{"formula": "interstitial O near the interface of Al2O3 on cation-terminated In0.5Ga0.5As(001)", "case": "0.7 Å into the In0.5Ga0.5As from interface 2, the lower cation-terminated (001) face of In0.5Ga0.5As against Al2O3, bonded to 1 Al + 1 Ga + 1 In at charge 0, bonded to 1 Al + 1 Ga at charge -2", "xc": "HSE06", "remark": "one site in one model; one charge is only metastable; the defect moves or rebonds away from this site; this method missed its lab check", "ε(0/-1) − E_VBM, In0.5Ga0.5As [eV]": 1.26, "(0/-1) charge transition level below the CBM of In0.5Ga0.5As [eV]": -0.74, "trap energy ET − EV for the 0/-1 transition, with respect to the a-Al2O3 valence band [eV]": 3.22, "trap level (0/-1) below EC of a-Al2O3 [eV]": 2.21}
{"formula": "As vacancy near the heterointerface of In0.5Al0.5As grown pseudomorphically on In0.5Ga0.5As(001)", "case": "3.7 angstroms inside the In0.5Ga0.5As from interface 1, at a site with 2 Ga and 2 In bonds", "xc": "r2SCAN", "remark": "one site in one model; one charge is only metastable; the same calculation in HSE06 missed its lab check", "ε(+3/+1) − E_VBM, In0.5Ga0.5As [eV]": -0.52, "ε(+1/0) − E_VBM, In0.5Ga0.5As [eV]": 0.52}